DFT results

formula  symmetry  case  method  result  experimental value
zincblende AlAs  -  -  GLLB-SC  theoretical lowest direct band-gap energy E_dir 3.299 eV  smallest direct gap 3.14 eV (zincblende, 300 K, transmission)
rhombohedral RuZrVN2  R3m  -  PBEsol  average volume per atom 11.3 Å3/atom  -
Sc4NiZnAlGa  R3m  -  PBEsol  E_form -0.50 eV per atom  -
trigonal Na2SrSe2  P-3m1  (11-20) in-plane biaxial strain of +1%  PBEsol+D3(BJ)  hole conductivity effective mass (directional harmonic mean) 0.620 m_0; elastic strain energy 0.994 meV atom⁻¹; direction-averaged in-plane stress σip (positive for tension) 0.664 GPa  -